Computed values

At the r²SCAN level, a niobium digermanide(112̄1) slab in P6₂22, #180 shows a work function of 4.32 eV.
According to r²SCAN, a Sr₂NiO₄(001) slab in I4/mmm, #139 has a work function of 3.75 eV.
At the r²SCAN level, a cobalt monoboride(0001) slab in R3̄m, #166 (no spin) shows a work function of 5.12 eV.
According to r²SCAN, a MnFeCo₂(210) slab in Fm3̄m, #225 has a work function of 4.13 eV.